DFT results

1. K₃PdHg₂ [Pnma, No. 62], (101) facet: DFT-r2SCAN vacuum work function 2.0 eV